{"formula": "3C-SiC", "sg": "F-43m", "case": "Al on Si's site next to interstitial H, 3C polytype, charge 0, Cs symmetry, atom: the defect's Al, with 1 H and 4 C as neighbours", "xc": "r2SCAN meta-GGA", "largest eigenvalue of the on-site force-constant matrix (all other atoms held fixed) [eV/Å²]": 25.8, "middle eigenvalue of the on-site force-constant matrix with all other atoms held fixed [eV/Å²]": 24.4, "on-site IFC (softest axis, other atoms fixed) [eV/Å²]": 11.3}
{"formula": "o-hafnium oxide", "sg": "Pca2_1", "case": "yttrium atom occupying a hafnium lattice site complexed with hydrogen at an interstitial site, charge +1, C1 symmetry, atom: the defect's H, with 1 O and 2 Hf as neighbours", "xc": "r2SCAN meta-GGA", "largest eigenvalue of the on-site force-constant matrix (all other atoms held fixed) [eV/Å²]": 45.5, "middle eigenvalue of the on-site force-constant matrix with all other atoms held fixed [eV/Å²]": 3.29, "on-site IFC (softest axis, other atoms fixed) [eV/Å²]": 1.83, "EZP(H) − EZP(D) in the harmonic approximation [meV]": 91}